First-principles data

| formula | case | theory | remark | result |
|---|---|---|---|---|
| amorphous indium gallium zinc oxide with an atomic ratio of In:Ga:Zn = 1:3:6 | O atom (bonded to 1 In, 1 Ga and 1 Zn; 3.22 Å from the defect) at interstitial H (charge -1; as H on metal; nearest metals Zn at 1.6 Å, Zn at 1.7 Å, Zn at 2.9 Å, Zn at 3.1 Å and Zn at 3.2 Å) | DFT-r2SCAN | such values missed their lab check; a learned potential made the glass; usually not the lowest form at this charge; includes a lasting rearrangement of the glass | NQCC C_Q for ¹⁷O 6.22 MHz; asymmetry η<sub>Q</sub> of the quadrupole coupling tensor 0.63 |
| glassy InGaZnO<sub>4</sub> | O atom (bonded to 1 In, 1 Ga and 1 Zn; to 3 In, 1 Ga and 1 Zn without the defect; 3.83 Å from the defect) at an O vacancy with one H 2.3 Å away (charge -1; as H on metal; the missing O was bonded to 3 In and 1 Ga; the metals nearest to the vacant site are In at 1.9 Å, In at 1.9 Å, Ga at 2.1 Å, In at 2.6 Å and Ga at 3.6 Å) | HSE06 on r²SCAN geometries | such values missed their lab check; a learned potential made the glass; it may ionize in a larger cell; metals trap two of the electrons, and in HSE06 such forms are almost never as stable as charge +1 | NQCC C_Q for ¹⁷O 3.19 MHz |
| amorphous In-Ga-Zn oxide (In:Ga:Zn = 1:4:1) | O atom (bonded to 2 In and 2 Ga; 3.70 Å from the defect) at interstitial H (charge -1; as H on metal; nearest metals Ga at 1.6 Å, Zn at 1.8 Å, Ga at 2.8 Å, Ga at 2.9 Å and Ga at 3.0 Å) | DFT-r2SCAN | such values missed their lab check; a learned potential made the glass; usually not the lowest form at this charge | NQCC C_Q for ¹⁷O -1.72 MHz; asymmetry η<sub>Q</sub> of the quadrupole coupling tensor 0.15 |
| amorphous indium gallium zinc oxide with an atomic ratio of In:Ga:Zn = 2:1:3 | O atom (bonded to 3 In and 1 Ga at 1.92 to 2.31 Å), melt-quench model no. 7, without defects | DFT-r2SCAN | such values missed their lab check; a learned potential made the glass | NQCC C_Q for ¹⁷O 2.40 MHz; asymmetry η<sub>Q</sub> of the quadrupole coupling tensor 0.70 |
| a-In-Ga-O (cation ratio In:Ga = 3:1) | O atom (bonded to 4 In; 3.96 Å from the defect) at interstitial H (charge -1; as a hydroxyl; nearest metals In at 2.5 Å, In at 2.5 Å, In at 2.6 Å, In at 2.8 Å and In at 3.2 Å) | DFT-r2SCAN | such values missed their lab check; a learned potential made the glass; metals trap two of the electrons, and in HSE06 such forms are almost never as stable as charge +1; includes a lasting rearrangement of the glass | NQCC C_Q for ¹⁷O -2.14 MHz; asymmetry η<sub>Q</sub> of the quadrupole coupling tensor 0.67 |
| a-In-Ga-O (cation ratio In:Ga = 1:2) | O atom (bonded to 1 In and 3 Ga; 3.56 Å from the defect) at an O vacancy holding one H (charge -1; as H on metal; the missing O was bonded to 1 In and 2 Ga; nearest metals Ga at 1.7 Å, Ga at 1.9 Å, In at 2.2 Å, In at 3.2 Å and Ga at 3.5 Å) | HSE06 on r²SCAN geometries | such values missed their lab check; a learned potential made the glass; the structure isn't a minimum in HSE06; metals trap two of the electrons, and in HSE06 such forms are almost never as stable as charge +1 | NQCC C_Q for ¹⁷O 4.16 MHz |
| amorphous indium gallium zinc oxide with an atomic ratio of In:Ga:Zn = 2:3:1 | O atom (bonded to 1 In, 1 Ga and 1 Zn; 2.86 Å from the defect) at an O vacancy holding one H (charge -1; as H on metal; the missing O was bonded to 2 In, 1 Ga and 1 Zn; nearest metals In at 2.1 Å, Zn at 2.1 Å, Ga at 2.3 Å, In at 2.9 Å and Ga at 3.4 Å) | DFT-r2SCAN | such values missed their lab check; a learned potential made the glass; it may ionize in a larger cell; metals trap two of the electrons, and in HSE06 such forms are almost never as stable as charge +1 | NQCC C_Q for ¹⁷O 4.12 MHz; asymmetry η<sub>Q</sub> of the quadrupole coupling tensor 0.46 |
| amorphous indium gallium zinc oxide with an atomic ratio of In:Ga:Zn = 2:1:2 | O atom (bonded to 2 In and 1 Ga; 3.63 Å from the defect) at an O vacancy holding one H (charge -1; as H on metal; the missing O was bonded to 1 In, 1 Ga and 1 Zn; nearest metals Ga at 1.8 Å, Zn at 1.9 Å, Zn at 2.5 Å, In at 2.7 Å and Ga at 3.6 Å) | HSE06 on r²SCAN geometries | such values missed their lab check; a learned potential made the glass; it may ionize in a larger cell; metals trap two of the electrons, and in HSE06 such forms are almost never as stable as charge +1 | NQCC C_Q for ¹⁷O 5.99 MHz |
| a-Ga-Zn-O (cation ratio Ga:Zn = 1:1) | O atom (bonded to 3 Ga; 3.91 Å from the defect) at an O vacancy (charge +2; the missing O was bonded to 1 Ga and 3 Zn; nearest metals Ga at 2.2 Å, Zn at 2.7 Å, Zn at 2.8 Å, Zn at 2.8 Å and Zn at 3.1 Å) | LAK on r²SCAN geometries | such values missed their lab check; a learned potential made the glass; includes a lasting rearrangement of the glass | NQCC C_Q for ¹⁷O 4.96 MHz |
| a-Ga-Zn-O (cation ratio Ga:Zn = 1:5) | O atom (bonded to 4 Zn; 2.58 Å from the defect) at an O vacancy (charge +2; the missing O was bonded to 1 Ga and 3 Zn; nearest metals Zn at 2.2 Å, Zn at 2.4 Å, Zn at 2.8 Å, Ga at 2.9 Å and Ga at 3.1 Å) | HSE06 on r²SCAN geometries | such values missed their lab check; a learned potential made the glass; includes a lasting rearrangement of the glass | NQCC C_Q for ¹⁷O -2.72 MHz |
| a-Ga-Zn-O (cation ratio Ga:Zn = 5:1) | O atom (bonded to 3 Ga; 3.80 Å from the defect) at an O vacancy (charge 0; the missing O was bonded to 3 Ga; nearest metals Ga at 1.6 Å, Ga at 1.6 Å, Ga at 2.9 Å, Zn at 3.7 Å and Ga at 3.7 Å) | LAK on r²SCAN geometries | such values missed their lab check; a learned potential made the glass | NQCC C_Q for ¹⁷O 5.45 MHz |
| a-Ga-Zn-O (cation ratio Ga:Zn = 1:2) | O atom (bonded to 1 Ga and 3 Zn; 3.21 Å from the defect) at an O vacancy holding one H (charge +1; as H on metal; the missing O was bonded to 1 Ga and 2 Zn; nearest metals Ga at 1.8 Å, Zn at 1.9 Å, Zn at 2.4 Å, Zn at 3.3 Å and Zn at 3.4 Å) | DFT-r2SCAN | such values missed their lab check; a learned potential made the glass | NQCC C_Q for ¹⁷O -2.04 MHz; asymmetry η<sub>Q</sub> of the quadrupole coupling tensor 0.10 |
| a-In-Zn-O (cation ratio In:Zn = 2:1) | O atom (bonded to 3 In; 2.58 Å from the defect) at an O vacancy holding two H (charge 0; as two H on metals; the missing O was bonded to 4 In; nearest metals In at 1.9 Å, In at 2.1 Å, In at 2.4 Å, In at 2.6 Å and In at 3.4 Å) | HSE06 on r²SCAN geometries | such values missed their lab check; a learned potential made the glass | NQCC C_Q for ¹⁷O 4.88 MHz |
| glassy In<sub>2</sub>O<sub>3</sub> | O atom (bonded to 3 In; 2.32 Å from the defect) at an O vacancy holding two H (charge +2; as one H on metal and a hydroxyl; the missing O was bonded to 4 In; nearest metals In at 2.1 Å, In at 2.1 Å, In at 2.4 Å, In at 2.6 Å and In at 3.5 Å) | LAK on r²SCAN geometries | such values missed their lab check; a learned potential made the glass | NQCC C_Q for ¹⁷O 4.95 MHz |
| a-In-Ga-O (cation ratio In:Ga = 1:5) | O atom (bonded to 3 Ga at 1.81 to 1.94 Å) (the lower in coupling of 2 such), melt-quench model no. 3, without defects | DFT-r2SCAN | such values missed their lab check; a learned potential made the glass | NQCC C_Q for ¹⁷O 4.20 MHz; asymmetry η<sub>Q</sub> of the quadrupole coupling tensor 0.78 |
| amorphous indium gallium zinc oxide with an atomic ratio of In:Ga:Zn = 1:1:4 | O atom (bonded to 4 Zn; 3.81 Å from the defect) at interstitial H (charge -1; as H on metal; nearest metals Zn at 1.6 Å, Zn at 1.8 Å, Zn at 2.7 Å, Zn at 3.0 Å and Ga at 3.1 Å) | HSE06 on r²SCAN geometries | such values missed their lab check; a learned potential made the glass; usually not the lowest form at this charge | NQCC C_Q for ¹⁷O 1.92 MHz |